Calculated properties

formula & symmetry & functional & result \\
\hline
orthorhombic Ta$_2$Au$_6$Al & Fmmm, no. 69 & r²SCAN & crystallographic density D$_x$ 16.98 g/cm^3; ΔE vs. competing phases 74 meV per atom; cohesive energy 4.56 eV/atom; density of states at the Fermi energy 0.36 per eV per atom \\
rhombohedral aluminium monotelluride (AlTe) & R$\bar{3}$m, no. 166 & vdW-DF-cx & crystallographic density D$_x$ 4.16 g/cm^3; ΔE vs. competing phases 6 meV per atom \\
hexagonal Sr$_5$In$_2$Al$_3$Sn & P$\bar{6}$m2, no. 187 & r²SCAN & net magnetization 0.00 μB per atom \\
monoclinic BaLa$_2$O$_4$ & P2$_1$/m, no. 11 & r²SCAN & shear modulus 22 GPa; elastic modulus 59 GPa \\